At the PBEsol (partly with r2SCAN force constants) + T-matrix and Boltzmann transport level, H on C's site in 4H-SiC (space group P63mc) (4H polytype, quasi-cubic (k) C site, charge +1, H relaxed off the site, no free-carrier scattering, averaged over directions) (remark: the same calculation in r2SCAN missed its lab check on dopants that give free carriers; the defect's scattering is probably a little low; rough, as it's largely extrapolated to long waves; from a small supercell, whose images affect the defect strongly; rough, as an atom is too loosely held to be harmonic) shows a lattice thermal conductivity at 300 K (1e21 defects/cm³) of 38.9 W/(m K).
According to HSE06 (partly with r2SCAN force constants) + T-matrix and Boltzmann transport, substitutional Zr on the Si site in zinc-blende GeSi (modeled as ordered, 1 x 10^20 uncharged defects per cm^3, with off-centering of the zirconium atom) (remark: the same calculation in r2SCAN missed its lab check; from a small supercell, whose images affect the defect strongly; the real, disordered material conducts heat much less well) has a lattice thermal conductivity at 300 K (free paths limited by boundaries to 20 nm) of 6.56 W/(m K), a lattice thermal conductivity at 300 K (free paths limited by boundaries to 100 nm) of 11.7 W/(m K) and a lattice thermal conductivity at 300 K (free paths limited by boundaries to 1000 nm) of 19.3 W/(m K).
At the HSE06 (partly with r2SCAN force constants) + T-matrix and Boltzmann transport level, substitutional Nb on the In site in rhombohedral IGZO (ZnInGaO₄) (space group R3m) (ordered approximant, 1e20 defects/cc, each with charge +2, excl. free-carrier scattering, directional avg.) (remark: the same calculation in r2SCAN missed its lab check on dopants that give free carriers; the defect's scattering is probably a little low; the change in the bonds probably reaches beyond the atoms calculated; the real, disordered material conducts heat much less well) shows a lattice thermal conductivity at 300 K (free paths limited by boundaries to 20 nm) of 5.04 W/(m K), a lattice thermal conductivity at 300 K (free paths limited by boundaries to 100 nm) of 8.44 W/(m K) and a lattice thermal conductivity at 300 K (free paths limited by boundaries to 1000 nm) of 13.9 W/(m K).
At the PBEsol (partly with r2SCAN force constants) + T-matrix and Boltzmann transport level, substitutional N on the O site in β-gallium sesquioxide (space group C2/m) (3-fold O site (2 tetrahedral Ga neighbors), q = -1, without phonon–carrier scattering, n_def = 1e20 cm⁻³, isotropic average) (remark: the same calculation in r2SCAN missed its lab check on dopants that give free carriers; the defect's scattering is probably a little low) shows a lattice thermal conductivity at 300 K (free paths limited by boundaries to 20 nm) of 5.61 W/(m K), a lattice thermal conductivity at 300 K (free paths limited by boundaries to 100 nm) of 9.12 W/(m K) and a lattice thermal conductivity at 300 K (free paths limited by boundaries to 1000 nm) of 13.7 W/(m K).
According to HSE06 (partly with r2SCAN force constants) + T-matrix and Boltzmann transport, substitutional W on the Ga site in cubic gallium monophosphide (defect density 1e20 cm-3, +1 charge state, 2 unpaired spins, electron-phonon scattering not included) (remark: the same calculation in r2SCAN missed its lab check on dopants that give free carriers; the defect's scattering is probably a little low; leaves out scattering by the defect's spin or reorientation; from a small supercell, whose images affect the defect strongly) has a lattice thermal conductivity at 300 K (with only the defect's force-constant change) of 73.7 W/(m K).
According to r2SCAN + T-matrix and Boltzmann transport, substitutional F on the As site in cubic boron monoarsenide (space group F4̄3m) (neutral charge state, relaxed off-site F configuration) (remark: this method missed its lab check; rough, as it's largely extrapolated to long waves) has a lattice thermal conductivity at 300 K (1e21 defects/cm³) of 33.2 W/(m K).
According to PBEsol (partly with r2SCAN force constants) + T-matrix and Boltzmann transport, substitutional N on the O site in bixbyite diindium trioxide (1 × 10²⁰ cm⁻³ neutral defects, each with 1 unpaired spin) (remark: the same calculation in r2SCAN missed its lab check; leaves out scattering by the defect's spin or reorientation) has a lattice thermal conductivity at 300 K (with only the defect's mass change) of 12.8 W/(m K) and a lattice thermal conductivity at 300 K (with only the defect's force-constant change) of 11.8 W/(m K).
At the HSE06 (partly with r2SCAN force constants) + T-matrix and Boltzmann transport level, substitutional Ga on the In site in wurtzite indium mononitride (isotropic average, with 1e20 neutral defects per cm³) (remark: the same calculation in r2SCAN missed its lab check) shows a lattice thermal conductivity at 300 K (with only the defect's mass change) of 96.5 W/(m K) and a lattice thermal conductivity at 300 K (with only the defect's force-constant change) of 109 W/(m K).
According to HSE06 (partly with r2SCAN force constants) + T-matrix and Boltzmann transport, Na on C's site in C (space group Fd-3m) (charge +1, 2 unpaired electrons, no free-carrier scattering) (remark: the same calculation in r2SCAN missed its lab check on dopants that give free carriers; leaves out scattering by the defect's spin or reorientation; rough, as it's largely extrapolated to long waves; rough, as its spin state depends on the k-points) has a lattice thermal conductivity at 300 K (1e21 defects/cm³) of 177 W/(m K).
According to HSE06 (partly with r2SCAN force constants) + T-matrix and Boltzmann transport, Ti on B's site in zinc-blende BP (space group F-43m) (charge +1, Ti relaxed off the site, no free-carrier scattering, 1e20 defects/cm³) (remark: the same calculation in r2SCAN missed its lab check on dopants that give free carriers; from a small supercell, whose images affect the defect strongly) has a lattice thermal conductivity at 300 K (with only the defect's mass change) of 249 W/(m K) and a lattice thermal conductivity at 300 K (with only the defect's force-constant change) of 198 W/(m K).
According to PBEsol (partly with r2SCAN force constants) + T-matrix and Boltzmann transport, substitutional Si on the As site in zinc-blende aluminium arsenide (space group F4̄3m) (charge state -1, free-carrier scattering neglected, defect concentration 1 × 10²⁰ cm⁻³) (remark: the same calculation in r2SCAN missed its lab check on dopants that give free carriers) has a lattice thermal conductivity at 300 K (with only the defect's mass change) of 51.4 W/(m K).
At the r2SCAN + T-matrix and Boltzmann transport level, substitutional O on the As site in zinc-blende gallium monoarsenide (space group F4̄3m) (charge state +1, free-carrier scattering neglected, defect concentration 1 × 10²⁰ cm⁻³) (remark: this method missed its lab check on dopants that give free carriers; the defect's scattering is probably a little low) shows a lattice thermal conductivity at 300 K (free paths limited by boundaries to 20 nm) of 5.28 W/(m K), a lattice thermal conductivity at 300 K (free paths limited by boundaries to 100 nm) of 9.64 W/(m K) and a lattice thermal conductivity at 300 K (free paths limited by boundaries to 1000 nm) of 15.2 W/(m K).